First-principles data

Task: estimate the r2SCAN + Boltzmann transport with electron-phonon scattering result for B2 CdSc (remark: this method missed its lab check).
Answer: ρ_ph(295 K) 18.4 μΩ·cm and λ_mfp at 295 K, from ρλ/ρ_e-ph 6.41 nm

Q: What does r2SCAN + Boltzmann transport with electron-phonon scattering give for YPtP in P-6m2 (remark: this method missed its lab check)?
A: The electrical resistivity due to phonon scattering at 295 K, current along a is 29.0 μΩ·cm, the ρ_ph along the c axis at 295 K is 24.0 μΩ·cm, the phonon-limited ρ (295 K, from direction-averaged σ) is 27.1 μΩ·cm and the λ_mfp at 295 K, from ρλ/ρ_e-ph is 6.54 nm.

Task: estimate the r2SCAN + Boltzmann transport with electron-phonon scattering result for B2 AlPd (remark: this method missed its lab check).
Answer: ρ_ph(295 K) 7.24 μΩ·cm and λ_mfp at 295 K, from ρλ/ρ_e-ph 11.2 nm

Task: estimate the PBEsol + Boltzmann transport result for A15 AlMo3 (remark: the same calculation in r2SCAN missed its lab check).
Answer: ρ_ph(295 K) 19.0 μΩ·cm, ρ_ph(373 K) 25.0 μΩ·cm and ρ_ph(673 K) 48.0 μΩ·cm

Q: What does PBEsol + Boltzmann transport with electron-phonon scattering give for STi in P-6m2 (remark: the same calculation in r2SCAN missed its lab check)?
A: The electrical resistivity due to phonon scattering at 295 K, current along a is 33.8 μΩ·cm, the ρ_ph along the c axis at 295 K is 18.8 μΩ·cm, the phonon-limited ρ (295 K, from direction-averaged σ) is 26.7 μΩ·cm and the λ_mfp at 295 K, from ρλ/ρ_e-ph is 29.7 nm.

Task: estimate the r2SCAN + Boltzmann transport with electron-phonon scattering result for LuTl3 in Pm-3m (remark: this method missed its lab check).
Answer: ρ_ph(295 K) 17.3 μΩ·cm and λ_mfp at 295 K, from ρλ/ρ_e-ph 6.17 nm

Task: estimate the r2SCAN + Boltzmann transport with electron-phonon scattering result for CoPdP in P4/nmm (remark: this method missed its lab check).
Answer: electrical resistivity due to phonon scattering at 295 K, current along a 25.1 μΩ·cm, ρ_ph along the c axis at 295 K 21.4 μΩ·cm, phonon-limited ρ (295 K, from direction-averaged σ) 23.7 μΩ·cm and λ_mfp at 295 K, from ρλ/ρ_e-ph 13.7 nm

Task: estimate the r2SCAN + Boltzmann transport result for D022 Ni3V in I4/mmm (remark: this method missed its lab check).
Answer: electrical resistivity due to phonon scattering at 295 K, current along a 13.7 μΩ·cm, ρ_ph along the c axis at 295 K 12.7 μΩ·cm and orientationally averaged phonon-limited resistivity at 295 K 13.3 μΩ·cm

Task: estimate the r2SCAN + Boltzmann transport with electron-phonon scattering result for Heusler Rh2CuSn in Fm-3m (remark: this method missed its lab check).
Answer: ρ_ph(295 K) 4.64 μΩ·cm and λ_mfp at 295 K, from ρλ/ρ_e-ph 29.0 nm

Q: What does PBEsol + Boltzmann transport with electron-phonon scattering give for B32 GaLi (remark: the same calculation in r2SCAN missed its lab check)?
A: The ρ_ph(295 K) is 36.4 μΩ·cm and the λ_mfp at 295 K, from ρλ/ρ_e-ph is 11.5 nm.

Q: What does RPBE + Boltzmann transport give for MgPPd5 in P4/mmm (remark: the same calculation in r2SCAN missed its lab check)?
A: The electrical resistivity due to phonon scattering at 295 K, current along a is 14.0 μΩ·cm, the ρ_ph along the c axis at 295 K is 9.85 μΩ·cm and the orientationally averaged phonon-limited resistivity at 295 K is 12.3 μΩ·cm.

Task: estimate the PBEsol + Boltzmann transport with electron-phonon scattering result for BaSi in Cmcm (axes c < a < b) (remark: the same calculation in r2SCAN missed its lab check).
Answer: electrical resistivity due to phonon scattering at 295 K, current along a 114 μΩ·cm, electron-phonon resistivity at 295 K along [010] 168 μΩ·cm, ρ_ph along the c axis at 295 K 28.8 μΩ·cm, phonon-limited ρ (295 K, from direction-averaged σ) 60.8 μΩ·cm and λ_mfp at 295 K, from ρλ/ρ_e-ph 7.35 nm

Q: What does PBEsol + Boltzmann transport with electron-phonon scattering give for LiPt in P-6m2 (remark: the same calculation in r2SCAN missed its lab check)?
A: The electrical resistivity due to phonon scattering at 295 K, current along a is 3.46 μΩ·cm, the ρ_ph along the c axis at 295 K is 11.0 μΩ·cm, the phonon-limited ρ (295 K, from direction-averaged σ) is 4.48 μΩ·cm and the λ_mfp at 295 K, from ρλ/ρ_e-ph is 22.7 nm.

Q: What does PBEsol + Boltzmann transport give for Heusler InMgNi2 in Fm-3m (remark: the same calculation in r2SCAN missed its lab check)?
A: The ρ_ph(295 K) is 6.11 μΩ·cm, the ρ_ph(373 K) is 7.84 μΩ·cm and the ρ_ph(673 K) is 14.5 μΩ·cm.

Task: estimate the r2SCAN+SOC + Boltzmann transport result for GeNi2Sr in P63/mmc (remark: the same calculation in r2SCAN missed its lab check).
Answer: electrical resistivity due to phonon scattering at 295 K, current along a 8.06 μΩ·cm, ρ_ph along the c axis at 295 K 121 μΩ·cm and orientationally averaged phonon-limited resistivity at 295 K 11.7 μΩ·cm

Task: estimate the r2SCAN + Boltzmann transport with electron-phonon scattering result for GeP3 in R-3m (remark: this method missed its lab check).
Answer: electrical resistivity due to phonon scattering at 295 K, current along a 28.1 μΩ·cm, ρ_ph along the c axis at 295 K 13.5 μΩ·cm, phonon-limited ρ (295 K, from direction-averaged σ) 20.7 μΩ·cm and λ_mfp at 295 K, from ρλ/ρ_e-ph 10.3 nm

Task: estimate the RPBE + Boltzmann transport with electron-phonon scattering result for half-Heusler MgPtSb (remark: the same calculation in r2SCAN missed its lab check).
Answer: ρ_ph(295 K) 15.2 μΩ·cm and λ_mfp at 295 K, from ρλ/ρ_e-ph 8.09 nm

Q: What does r2SCAN + Boltzmann transport with electron-phonon scattering give for B2 ZrRu in Pm-3m (remark: this method missed its lab check)?
A: The ρ_ph(295 K) is 6.13 μΩ·cm and the λ_mfp at 295 K, from ρλ/ρ_e-ph is 28.4 nm.

Task: estimate the PBEsol + Boltzmann transport with electron-phonon scattering result for K in Fm-3m.
Answer: ρ_ph(295 K) 5.19 μΩ·cm and λ_mfp at 295 K, from ρλ/ρ_e-ph 42.0 nm

Task: estimate the r2SCAN + Boltzmann transport with electron-phonon scattering result for Hg2Pt in P4/mmm (remark: this method missed its lab check; the lattice has imaginary phonons at 295 K in one or more functionals).
Answer: electrical resistivity due to phonon scattering at 295 K, current along a 8.22 μΩ·cm, ρ_ph along the c axis at 295 K 14.2 μΩ·cm, phonon-limited ρ (295 K, from direction-averaged σ) 9.56 μΩ·cm and λ_mfp at 295 K, from ρλ/ρ_e-ph 13.9 nm

Q: What does r2SCAN + Boltzmann transport with electron-phonon scattering give for D019 Ir3W in P63/mmc (remark: this method missed its lab check)?
A: The electrical resistivity due to phonon scattering at 295 K, current along a is 19.5 μΩ·cm, the ρ_ph along the c axis at 295 K is 15.5 μΩ·cm, the phonon-limited ρ (295 K, from direction-averaged σ) is 17.9 μΩ·cm and the λ_mfp at 295 K, from ρλ/ρ_e-ph is 5.80 nm.

Task: estimate the PBEsol + Boltzmann transport result for MnP-type NiSi in Pnma (remark: the same calculation in r2SCAN missed its lab check).
Answer: electrical resistivity due to phonon scattering at 295 K, current along a 8.35 μΩ·cm, electron-phonon resistivity at 295 K along [010] 8.87 μΩ·cm, ρ_ph along the c axis at 295 K 8.71 μΩ·cm and orientationally averaged phonon-limited resistivity at 295 K 8.64 μΩ·cm

Task: estimate the RPBE + Boltzmann transport with electron-phonon scattering result for NaTl-type CdLi in Fd-3m (remark: the same calculation in r2SCAN missed its lab check).
Answer: ρ_ph(295 K) 10.7 μΩ·cm and λ_mfp at 295 K, from ρλ/ρ_e-ph 10.1 nm

Q: What does RPBE + Boltzmann transport with electron-phonon scattering give for rock-salt LaTe in Fm-3m (remark: the same calculation in r2SCAN missed its lab check; without dispersion, so weakly bound layers or chains may lie too far apart)?
A: The ρ_ph(295 K) is 32.7 μΩ·cm and the λ_mfp at 295 K, from ρλ/ρ_e-ph is 4.38 nm.

Task: estimate the PBEsol + Boltzmann transport with electron-phonon scattering result for LaSn in Cmcm (axes c < a < b) (remark: the same calculation in r2SCAN missed its lab check).
Answer: electrical resistivity due to phonon scattering at 295 K, current along a 152 μΩ·cm, electron-phonon resistivity at 295 K along [010] 59.8 μΩ·cm, ρ_ph along the c axis at 295 K 28.9 μΩ·cm, phonon-limited ρ (295 K, from direction-averaged σ) 51.8 μΩ·cm and λ_mfp at 295 K, from ρλ/ρ_e-ph 4.60 nm

Task: estimate the r2SCAN+SOC + Boltzmann transport result for tetragonal Mo5Si3 (remark: the same calculation in r2SCAN missed its lab check; the mean free path is too short for Boltzmann transport to be reliable).
Answer: electrical resistivity due to phonon scattering at 295 K, current along a 41.2 μΩ·cm, ρ_ph along the c axis at 295 K 49.8 μΩ·cm and orientationally averaged phonon-limited resistivity at 295 K 43.8 μΩ·cm

Q: What does r2SCAN + Boltzmann transport with electron-phonon scattering give for L12 LaTl3 (remark: this method missed its lab check)?
A: The ρ_ph(295 K) is 22.1 μΩ·cm and the λ_mfp at 295 K, from ρλ/ρ_e-ph is 5.97 nm.

Q: What does r2SCAN+SOC + Boltzmann transport give for IrO2 in P42/mnm (remark: the same calculation in r2SCAN missed its lab check)?
A: The electrical resistivity due to phonon scattering at 295 K, current along a is 11.2 μΩ·cm, the ρ_ph along the c axis at 295 K is 18.2 μΩ·cm and the orientationally averaged phonon-limited resistivity at 295 K is 12.9 μΩ·cm.

Task: estimate the r2SCAN + Boltzmann transport result for CrB-type CaSi (remark: this method missed its lab check).
Answer: electrical resistivity due to phonon scattering at 295 K, current along a 40.0 μΩ·cm, electron-phonon resistivity at 295 K along [010] 66.3 μΩ·cm, ρ_ph along the c axis at 295 K 23.3 μΩ·cm and orientationally averaged phonon-limited resistivity at 295 K 36.2 μΩ·cm

Task: estimate the PBEsol + Boltzmann transport result for 211 MAX phase AlCNb2 (remark: the same calculation in r2SCAN missed its lab check).
Answer: electrical resistivity due to phonon scattering at 295 K, current along a 12.0 μΩ·cm, ρ_ph along the c axis at 295 K 53.0 μΩ·cm and orientationally averaged phonon-limited resistivity at 295 K 16.2 μΩ·cm

Q: What does PBEsol + Boltzmann transport with electron-phonon scattering give for fluorite-type PtSn2 in Fm-3m (remark: the same calculation in r2SCAN missed its lab check)?
A: The ρ_ph(295 K) is 11.6 μΩ·cm and the λ_mfp at 295 K, from ρλ/ρ_e-ph is 12.0 nm.

Q: What does r2SCAN + Boltzmann transport with electron-phonon scattering give for BRh in P63/mmc (remark: this method missed its lab check)?
A: The electrical resistivity due to phonon scattering at 295 K, current along a is 8.57 μΩ·cm, the ρ_ph along the c axis at 295 K is 5.64 μΩ·cm, the phonon-limited ρ (295 K, from direction-averaged σ) is 7.31 μΩ·cm and the λ_mfp at 295 K, from ρλ/ρ_e-ph is 25.4 nm.